reaction SiH₃N(CH₃)₂* → SiH₂N(CH₃)₂* + H* on Si-terminated CoSi₂(111) precovered with 3.4 (EtCp) per nm², cell cross-section 1.49 nm^2 / rev-vdW-DF2 (remark: the layer has a lower arrangement that the search missed; the barrier may be too high, as the path starts above the reactants' lowest state) / r(Si···H) of the scissile bond in the transition structure 1.66 Å / abs(ν_imag) at the TS, rigid slab 276 cm-1 / Q_ads^TS (Bader, net) -0.30 e / ΔE_ZPE‡ for the forward reaction -0.05 eV
the reaction Si3H8* + Cl* → SiH3SiH2SiH2* + HCl* on Si-terminated HfSi(210) (axes b < c < a) / rev-vdW-DF2 (remark: a reactant or product has no intact minimum) / r(Si···H) of the scissile bond in the transition structure 2.36 Å / H–Cl distance in the transition state, forming bond 1.34 Å / abs(ν_imag) at the TS, rigid slab 302 cm-1 / Q_ads^TS (Bader, net) -1.13 e / ΔE_ZPE‡ for the forward reaction -0.04 eV
TiSi₂(111) surface reaction SiH₃Cl* → SiH₂Cl* + H* (C54 structure, Si-terminated slab, 5.9 at./nm² of preadsorbed I), cell cross-section 1.36 nm^2 / rev-vdW-DF2 (remark: the layer has a lower arrangement that the search missed; the saddle has no imaginary mode on a rigid slab; the surface itself rearranges; the layer rearranges into a higher form than its reference, and a lower one may exist) / r(Si···H) of the scissile bond in the transition structure 1.78 Å / Q_ads^TS (Bader, net) -0.41 e / ΔE_ZPE‡ for the forward reaction -0.04 eV